DFT results

- Ta2O5 (ditantalum pentoxide) in Cmmm, +3.6% (100) biaxial strain, out-of-plane dimension fixed: r2SCAN+rVV10 calculated band gap 2.52 eV; vs lab value: unstrained Ta2O5 (phase not stated): band gap 3.9 eV
- AuCrS2 in R-3m: r2SCAN50 calculated band gap 4.63 eV
- Zr3S2Se4 in P-3m1, -1% biaxial strain in the (0001) plane: rVV10 (remark: doubtful: the gap is so narrow that the bands may be crossed or inverted) calculated band gap 0.11 eV
- PbHfO4 in Pmmm, fixed HfSnO4 cell: DSH calculated band gap 3.54 eV
- Mg6TiO8 in Fm-3m: HSE06 calculated band gap 5.55 eV
- YBa2SbO6 in Fm-3m, fixed Ba2ScSbO6 cell: AK13 calculated band gap 5.42 eV
- ScTaO4 (scandium orthotantalate) in Cmmm: HSE06 calculated band gap 4.25 eV
- Sc4Sb3Se in Pm-3m: HSE12s calculated band gap 0.00 eV
- In2Sr3As4 in C2/m: HSE06 calculated band gap 0.83 eV
- half-Heusler LuPtBi in F-43m: HSE06 calculated band gap 0.00 eV
- MoZrTe4 in Pmmn: HSE06 calculated band gap 0.00 eV
- PbKCsF6 in P3m1, -1% equibiaxial strain in (0001): HSE06 calculated band gap 5.67 eV